Calculated properties

crystal & space group & functional & remark & formation energy from the elements [eV per atom] & experiment \\
\hline
BaC2 & P6/mmm & TPSS & - & 1.13 & BaC2 (I4/mmm): formation enthalpy = -18 kcal/mol (298 K) \\
indium fluoride (InF3) & Pm-3m, No. 221 & PBEsol & - & -2.48 & InF3 (R-3c): formation enthalpy = -1189 kJ/mol \\
Sr2RuHfO6 & P4/mmm, No. 123 & TPSS & doubtful: it includes the strain energy of another functional's geometry & -2.61 & - \\
Li2Be2CS & P4mm, No. 99 & SevenNet-0 (machine-learned potential) & - & -0.52 & - \\